Calculated properties

Formula & System & Theory & Remark & Thermochemical reaction threshold ΔE(0 K) [eV] \\
\hline
CF3⁻ formation through loss of neutral CHF in DEA to gaseous CF3CHF & parent molecule: 1,2,2,2-tetrafluoroethyl radical & CCSD(T)//ωB97X-D3(BJ) & not checked against measurements & 2.06 \\